Calculated properties

| Compound | Space group | Case | Theory | Remark | Isotropic hyperfine coupling constant of ¹⁷⁷Hf [MHz] | ¹⁷⁷Hf dipolar HFC A_dip (A∥ = A_iso + 2A_dip) [MHz] |
|---|---|---|---|---|---|---|
| quartz (silica) | #154 | Hf–S complex (HfSi–SO), charge +3, spin 1/2, about C1 symmetry, nucleus: Hf with 6 O at 1.89 to 2.56 Å, part of the defect, 3.84 Å from the atom with the most spin | DD-PBE0 on HSE06 geometries | the isotropic part lacks core polarization | -0.84 | 0.17 |